DFT results

r²SCAN+U predicts that InCr2VO6 in R3, no. 146 has a Neel temperature of 47 K, a mean field temperature of 90 K and a Curie Weiss temperature of 36 K.

r2SCAN meta-GGA gives TlBiF4 in P2_1/m, no. 11 an electrons per atom (filled shells, Tl 6s) of 1.8, a band centre from the valence band top (filled shells, Tl 6s) of -2.10 eV, an electrons per atom (filled shells, Tl 6p) of 0.5, a band centre from the valence band top (filled shells, Tl 6p) of -2.88 eV, an electrons per atom (filled shells, Bi 6s) of 1.9 and a band centre from the valence band top (filled shells, Bi 6s) of -7.58 eV.

r2SCAN meta-GGA gives TaVW in Imma, no. 74 an elastic constant (C44) of 101 GPa, an elastic constant (C55) of 111 GPa and an elastic constant (C66) of 95.7 GPa.

r²SCAN+rVV10 gives RbCaPS4 in P2_1/m, no. 11 a nearest neighbours (P–S) of 2.04 Å, a nearest neighbours (Ca–S) of 2.83 Å and a nearest neighbours (Rb–S) of 3.33 Å.

r²SCAN+rVV10 shifted to the HSE06 gap gives TlGeAsO4 in P2_1/m, no. 11 a refractive index at 589 nm (at 45° from a) of 1.95, a refractive index at 589 nm (along b) of 1.96 and a refractive index at 589 nm (at 30° from c) of 1.97.

r2SCAN meta-GGA gives Mg3Al5 in P6_3/mmc, no. 194 a nearest neighbours (Al–Al) of 2.60 Å and a nearest neighbours (Mg–Al) of 2.75 Å.

r²SCAN shifted to the HSE06 gap+SOC gives Rb2Tl3NpS6 in C2/m, no. 12 a refractive index at long wavelengths of 2.66, an electronic permittivity of 7.07, a refractive index at 589 nm of 2.96, a birefringence at long wavelengths of 0.386, a birefringence at 589 nm of 0.397 and an onset of direct absorption at 1 per μm of 1.64 eV.

r²SCAN+rVV10 gives C5H5N3OS in P2_1/c, no. 14 a formation energy of -0.08 eV/atom.

r2SCAN meta-GGA predicts that ordered Ba0.5Sr0.5Mg in Cm, no. 8 has a width of hyperbolic range of 0.00 eV and a mean interband ε2 from 800 to 2500 nm of 33.

r2SCAN meta-GGA gives Co4PdPt3 in C2/m, no. 12 a volume of 13.3 Å³/atom.

r2SCAN meta-GGA predicts that Ti5NbIr2 in P-4m2 has a theoretical band gap with spin-orbit coupling of 0.00 eV.

r2SCAN meta-GGA gives Mg6PdSn2 in P-62m, no. 189 a mean Bader charge (Mg) of 1.47 e, a mean Bader charge (Pd) of -3.92 e and a mean Bader charge (Sn) of -2.45 e.

r2SCAN meta-GGA gives V4CuGaC2 in P-6m2, no. 187 a quadrupole coupling size (Ga) of 53.8 MHz, a highest NQR line (Ga) of 26.9 MHz, a field gradient Vzz (C) of 0.09 ×10²¹ V/m² and a field gradient's asymmetry (C) of 0.00.

r2SCAN meta-GGA predicts that Ba3Ca2Ag2 in C2/m, no. 12 has a theoretical band gap of 0.00 eV.

r2SCAN meta-GGA gives Ti3Ga7 in C2/m (remark: metallic, and in good metals electrons carry most of the heat) a bulk over shear modulus of 1.70, a longitudinal sound speed of 5.46 km/s, a transverse sound speed of 3.13 km/s, a mean sound speed of 3.48 km/s, a Debye temperature of 416 K and a minimum lattice thermal conductivity of 1.1 W/(m K).

r2SCAN meta-GGA gives YPtGa2 in Cmcm, no. 63 a states at Fermi level with spin-orbit coupling of 0.34 per eV per atom.